[B1WC] Ba3Bi2P4 in C2/c, No. 15: theoretical bandgap energy = 1.04 eV
[r²SCAN] Cu2ZnGeTe4 in Aem2: density of states within about 0.4 eV of the Fermi energy = 0.123 states/eV per atom, relative energy E_rel (reference: I-42m ordering) = 2.079 meV/atom
[r²SCAN] In2S3 in R-3c, No. 167, +1.5% [0001] uniaxial strain: average electron effective mass = 0.10 m0
[MS1] C11H20N2O3 in P1 (remark: doubtful: it includes the strain energy of another functional's geometry): formation energy from the elements = -0.36 eV/atom
[AM05] K5AgO2Po in P4/mmm, No. 123: V/N = 30.8 Å³ per atom
[r²SCAN] SrY2S4 in P2/m, No. 10: Debye characteristic temperature from elastic data = 340.1 K
[LAK] CoNi5 in P2/m, No. 10, +1.5% (100) biaxial strain: density of states within about 0.2 eV of the Fermi energy = 0.719 states/eV per atom, spin polarisation of the electronic states near the Fermi level = -64.68 %, largest single-site spin moment (m_max) = 1.952 Bohr magnetons
[HSE06] NaInBiH in P63mc: V/N = 26.3 Å³ per atom